Computed values

Q: What does LAK ΔSCF on r2SCAN geometries give for an O atom (neighbours Ga at 1.89 Å (which has 3 O), Zn at 1.99 Å (4 O), Zn at 2.01 Å (4 O), Ga at 2.34 Å (5 O); 1.63 Å from the defect) at an O vacancy holding one H (charge -1; as H on metal; the missing O was bonded to 2 Ga and 2 Zn; nearest metals Zn at 2.0 Å, Ga at 2.0 Å, Zn at 2.0 Å, Ga at 2.4 Å and Zn at 3.3 Å) in amorphous-phase InGaZnO4 (remark: not checked against measurements; a learned potential made the glass; metals trap two of the electrons, and in HSE06 such forms are almost never as stable as charge +1; without the cell's charged background, about 0.2 eV higher per unit of positive charge)?
A: The ΔE_B(O 1s) with respect to the pristine-film O average is -0.67 eV.